Computed values

SevenNet-0 (machine-learned potential) run on MoRu2Ni2 [I4mm, no. 107], (110) face, 3.7 Å thick film finished: surface energy = 2.1 J/m²